DFT results

Compound; Space group; System; Theory; Distance from the C atom to its nearest neighbour, As (charge +1) [Å]; Displacement of the C atom from the lattice site (charge +1) [Å]; Distance from the C atom to its nearest neighbour, As (charge 0) [Å]; Displacement of the C atom from the lattice site (charge 0) [Å]; Distance from the C atom to its nearest neighbour, As (charge -1) [Å]; Displacement of the C atom from the lattice site (charge -1) [Å]
luzonite Ga3AlAs4; P-43m; substitutional C on the Ga site (C_Ga), alloy with ordered site occupancies; HSE06; 2.09; 0.02; 2.13; 0.01; 1.98; 1.07